Within WC, a (100) film of dihafnium silicide (Hf₂Si) (t ≈ 10 Å, outermost Hf atoms replaced with Nb) is found to have a work function φ of 3.70 eV.

Within LDA, V_N⁰ (site 3 of 3) in Al1 As1 Ga5 N5 [P3, no. 143] (36-atom cell, chemical potentials of the pure elements) (remark: doubtful: it includes the strain energy of another functional's geometry) is found to have an energy of formation of 3.52 eV.

Within r2SCAN, B2 Ba1 Rh2 (101) [I4/mmm, no. 139] (7.3 Å thin film) (remark: doubtful) is found to have a DOS within ~0.2 eV of EF of 0.344 states/eV per atom.

Re_Ni in Ni2 Si2 Zr1 [I4/mmm, no. 139] (substitution level 1/10) was studied in LDA, where its DOS within ~0.4 eV of EF equals 0.551 states/eV per atom.

Within r2SCAN, Mg_Zn in Sn2 Zn1 [I4/mcm, no. 140] (substitution level 1/8) is found to have a DOS within ~0.4 eV of EF of 0.419 states/eV per atom.

Within r2SCAN, Mg2 Sc1 Sn3 (100) [Cmmm, no. 65] (6.7 Å thin film) is found to have a surface energy of 0.69 J/m2.

V_Te⁰ (site 6 of 8) in Be1 Cd2 Te8 Zn5 [R3m, no. 160] (supercell size: 48 atoms) was studied in r2SCAN, where its average displacement of first-nearest-neighbor atoms away from the defect site equals 0.113 Å and its largest displacement of a host atom equals 1.667 Å.

As1 Ge1 Y2 [Cmcm, no. 63] was studied in PET-OMAD-S (machine-learned potential), where its cell volume per atom equals 23.0 Å^3/atom.

Na4NpO5 [I4/m] was studied in PBEsol+U, where its magnetization M equals 0.10 Bohr magnetons per atom.

Al1 W1 (100) [P4/nmm, no. 129] (13.0 Å thin film) was studied in SOGGA, where its calculated band gap equals 0.00 eV.

As1 Ca1 Zn1 (010) [C2/m, no. 12] (10.5 Å thin film) was studied in HSE06, where its electron affinity equals 2.74 eV.

Within PBEsol, Cs2 F6 Fe1 Rb1 (110) [Fm-3m, no. 225] (9.7 Å thin film) is found to have a VBM depth below vacuum of 5.12 eV.

The (010) surface of AgAlS2 [Pna21] (15.7 Å film) was studied in HSE06, where its electron affinity equals 3.59 eV.

Within PET-OMat-S (machine-learned potential), Cd_La⁰ in Cd1 La1 Pd1 [P31m, no. 157] (27-atom cell, chemical potentials of the pure elements) is found to have an energy of formation of 1.44 eV.

Within vdW-DF2, P substituting for Si (site 3 of 5) in GeSi5 [Cc] (1 in 60) is found to have a calculated electronic gap between occupied and empty levels of 0.000 eV.

O8 Si3 Sn1 [P-4m2, no. 115] was studied in HSE06, where its cell volume per atom equals 19.3 Å^3/atom.

A (110) film of ScIrGa2 (about 8 Å thick (on the ordered crystal's own axes), with Y for the outermost Sc) was studied in HSE06, where its work function φ equals 3.00 eV.

Within r2SCAN, Bi substituting for Te in AgCuAl2Te4 [I-4] (1 in 16) is found to have a lattice parameter along the a axis of 6.174 Å, a cell length c of 12.24 Å, a ⟨d⟩ from the doped site to its 4 NNs of 2.720 Å and a per-atom volume change ΔV/V0 of 0.497 %.

Within HSE06, a neutral Pb interstitial in RuCoPbO6 [P312] (27-atom cell) is found to have a total magnetization of the cell of 7 Bohr magnetons and a largest single-site spin moment (m_max) of 1.575 Bohr magnetons.

Within HSE06, a (001) film of neodymium monotelluride (NdTe) (t ≈ 10 Å, outermost Nd atoms replaced with Mn) is found to have a magnetization M of 2.23 Bohr magnetons per atom.

Within r2SCAN, Ge_Al (6-fold site) in Al3 Cu2 [P-3m1, no. 164] (substitution level 1/18) is found to have a substitution energy of 1.19 eV.

Within LDA, V_Pt⁰ in Ir5 Pt1 W2 [Amm2, no. 38] (32-atom cell, chemical potentials of the pure elements) (remark: doubtful: it includes the strain energy of another functional's geometry) is found to have an energy of formation of 2.54 eV.

Within r2SCAN, Ac1 As1 O1 Zn1 [P4/nmm, no. 129] is found to have a calculated lowest direct band-gap energy E_dir of 0.692 eV.

Sb_Se (site 2 of 2) in niobium diselenide (NbSe₂) [Cm, no. 8] (substitution level 1/24) was studied in BEEF-vdW (remark: doubtful: it includes the strain energy of another functional's geometry), where its substitution energy equals 1.63 eV.

The (100) surface of Pd5Au2Zn2 [C2/m] (11.2 Å film) was studied in r2SCAN, where its work function φ equals 4.76 eV.

A sheet of Ge2 Pt1 Se2 Te2 [C2/m, no. 12] (1L) was studied in rVV10, where its E_form equals -0.14 eV atom⁻¹.

Within LDA, Ge3 I2 S2 [C2/m, no. 12] (remark: doubtful: it includes the strain energy of another functional's geometry) is found to have an E_form of -0.45 eV atom⁻¹.

Within MACE-MPA-0 (machine-learned potential), the (10-10) surface of La3NiIn3Ge2 [P-62m] (12.9 Å film) is found to have a surface energy of 0.75 J/m2.

Within r²SCAN+SOC, Pb_In in In2 La2 O1 Sc2 [I4/mmm, no. 139] (substitution level 1/10) is found to have a DOS within ~0.4 eV of EF of 0.660 states/eV per atom.

Ag5 Au1 Sn2 [Amm2, no. 38] was studied in PET-OMat-S (machine-learned potential), where its cell volume per atom equals 20.0 Å^3/atom.

Bi2 Hf3 P2 Ti1 (11-20) [P3m1, no. 156] (7.5 Å thin film) was studied in HSE06, where its work function φ equals 4.13 eV.

Within r²SCAN+SOC, Caᵢ⁰ in As3 Ca6 O2 [I4/mmm, no. 139] (33-atom cell, chemical potentials of the pure elements) (remark: doubtful: it includes the strain energy of another functional's geometry) is found to have an energy of formation of -1.68 eV.